{"compound": "AlPd3", "space_group": "R-3m", "method": "DFT-PBEsol", "density of states within about 0.4 eV of the Fermi level [states/eV per atom]": 0.734, "highest zone-centre vibration of the computed cell [cm⁻¹]": 251.5}
{"compound": "orthorhombic Sb2GeO5", "space_group": "Cmc21, orthorhombic", "method": "DFT-r2SCAN", "lowest optical phonon at the zone centre (negative if imaginary) [cm⁻¹]": 43.81, "mean electronic relative permittivity": 4.561, "long-wavelength refractive index (mean over directions)": 2.136}
{"compound": "InGaPSb", "space_group": "Pmm2", "system": "+2% biaxial strain in the (100) plane", "method": "DFT-r2SCAN", "lattice constant a [Å]": 4.159, "lattice constant b [Å]": 4.352, "lattice constant c [Å]": 6.179, "density [g/cm³]": 5.008, "mean distance to the nearest neighbour [Å]": 2.552, "shortest distance from Ga to its first shell of neighbours [Å]": 2.463}
{"compound": "monoclinic Pd5Sn", "space_group": "C2/m, monoclinic", "system": "under biaxial strain of +3% in the (010) plane, other dimensions fixed", "method": "DFT-r2SCAN", "remark": "without LO-TO splitting", "top optical phonon [cm-1]": 174}
{"compound": "CaIrO3-type magnesium metasilicate", "experiment": "MgSiO3 (enstatite, Pbca): density = 3.19 g/cm³ (initial density before shock)", "method": "DFT-r2SCAN", "lattice constant a [Å]": 2.684, "lattice constant b [Å]": 9.080, "lattice constant c [Å]": 6.650, "density [g/cm³]": 4.114, "mean distance to the nearest neighbour [Å]": 1.843, "mean distance from Si to its 6 nearest neighbours [Å]": 1.800}
{"compound": "rhombohedral SnGe3S2Se2", "space_group": "R3m, rhombohedral", "method": "DFT-HSE06", "volume [Å³/atom]": 23.4}
{"compound": "CdZn2In2O6", "space_group": "R3m", "system": "at 5 GPa", "method": "r²SCAN+rVV10", "computed band gap [eV]": 0.86}
{"compound": "hexagonal Nb3Co2In3", "space_group": "P-62m, hexagonal", "method": "DFT-PBEsol", "elastic constant C13 [GPa]": 121.6, "elastic constant C33 [GPa]": 212.4, "elastic constant C44 [GPa]": 83.54, "largest spin moment on one atom [μB]": 0.787, "Poisson's ratio (Hill average)": 0.301, "longitudinal speed of sound in a polycrystal [km/s]": 5.265}
{"compound": "tetragonal Ba2AuAlO4", "space_group": "P4/mmm, tetragonal", "method": "MACE-MPA-0 (machine-learned potential)", "volume [Å³/atom]": 16.3}
{"compound": "TiO2(B)", "space_group": "C2/m", "system": "+1% uniaxial strain along [010], other dimensions held", "experiment": "unstrained TiO2 (anatase, I41/amd): smallest direct gap = 3.5 eV", "method": "SCAN0", "computed smallest direct gap [eV]": 5.614}
{"compound": "monoclinic Ca4Cu3AuGa2", "space_group": "Cm, monoclinic", "system": "ε_biax = +2% in the (001) plane", "method": "DFT-PBEsol", "volume [Å³/atom]": 21.2}
{"compound": "hexagonal InSnSb", "space_group": "P63mc, hexagonal", "method": "PET-MAD-S 1.6 (machine-learned potential)", "remark": "without LO-TO splitting", "top optical phonon [cm-1]": 138}
{"compound": "tetragonal V4Ru6ZnIn", "space_group": "I4/mmm, tetragonal", "method": "DFT-HSE06", "energy of formation [eV/atom]": -0.45}
{"compound": "GaBP2", "space_group": "P-4m2", "system": "+0.8% uniaxial strain along [100]", "method": "PBEsol on HSE06 bands + SOC", "remark": "doubtful", "electron mobility at 300 K (along the stress) [cm²/(V s)]": 937.6, "hole mobility at 300 K (mean over directions) [cm²/(V s)]": 781.4, "hole mobility at 300 K (along the stress) [cm²/(V s)]": 166.7, "hole mobility at 300 K (across the stress, on average) [cm²/(V s)]": 1089}
{"compound": "monoclinic VSbO5", "space_group": "C2/c, monoclinic", "method": "DFT-PBEsol", "computed band gap [eV]": 1.90}
{"compound": "tetragonal Cd4Cl3FAt4", "space_group": "I-42m, tetragonal", "method": "HSE06+D3", "remark": "without LO-TO splitting", "top optical phonon [cm-1]": 294}